Simulation summary

Mg₂Sc₆NO [Fm3̄m, cubic] was studied in PBEsol (remark: doubtful), where its electron-phonon interaction constant lambda equals 0.136 and its electron mean free path at 300 K equals 10.53 nm.
Pt₂PdGe [Fmmm, orthorhombic] (lattice fixed to that of Pt₂NiGe) was studied in PBEsol (remark: doubtful), where its electron-phonon interaction constant lambda equals 0.095 and its electron mean free path at 300 K equals 15.63 nm.
CaPdZn [Imma, orthorhombic] was studied in r2SCAN, where its electron-phonon interaction constant lambda equals 0.409 and its electron mean free path at 300 K equals 7.944 nm.
Within r2SCAN, ZnPSe [Pmn2₁, orthorhombic] is found to have an electron-phonon interaction constant lambda of 0.833 and an electron mean free path at 300 K of 3.894 nm.
Within r2SCAN, AgLaY [Cmcm] (on the lattice of MgLaY) is found to have an electron-phonon interaction constant lambda of 0.887 and an electron mean free path at 300 K of 1.865 nm.
CaLa₂CuAl₃Ge₂ [Amm2, orthorhombic] was studied in r2SCAN, where its electron-phonon interaction constant lambda equals 0.867 and its electron mean free path at 300 K equals 2.811 nm.
Ca₂AuNi₂ [Immm, orthorhombic] was studied in r2SCAN, where its electron-phonon interaction constant lambda equals 0.162 and its electron mean free path at 300 K equals 13.87 nm.
PdGa [P2₁3, cubic] (lattice fixed to that of PdAl) was studied in PBEsol, where its electron-phonon interaction constant lambda equals 0.226 and its electron mean free path at 300 K equals 13.52 nm.
Within r2SCAN, VB3 [C2/m] is found to have an electron-phonon interaction constant lambda of 0.206 and an electron mean free path at 300 K of 18.09 nm.
Within PBEsol, ordered Ti₀.₅Zr₁.₅Ga [Fmm2, orthorhombic] (lattice fixed to that of HfZr₃Ga₂) is found to have an electron-phonon interaction constant lambda of 0.522 and an electron mean free path at 300 K of 2.702 nm.
NbV₂C [Cmcm, orthorhombic] was studied in r2SCAN, where its electron-phonon interaction constant lambda equals 0.244 and its electron mean free path at 300 K equals 8.822 nm.
Within PBEsol, SrAg [Pm3̄m, cubic] is found to have an electron-phonon interaction constant lambda of 0.376 and an electron mean free path at 300 K of 8.560 nm.
B2 YCd [Pm3̄m, cubic] was studied in r2SCAN, where its electron-phonon interaction constant lambda equals 0.365 and its electron mean free path at 300 K equals 4.769 nm.
Within r2SCAN, rock-salt hafnium carbide [Fm3̄m, cubic] is found to have an electron-phonon interaction constant lambda of 0.194 and an electron mean free path at 300 K of 23.61 nm.
Ti₂CN [Pmmn, orthorhombic] was studied in PBEsol, where its electron-phonon interaction constant lambda equals 0.384 and its electron mean free path at 300 K equals 8.163 nm.
Within r2SCAN, Ba₃Y [Fm3̄m, cubic] is found to have an electron-phonon interaction constant lambda of 0.367 and an electron mean free path at 300 K of 5.598 nm.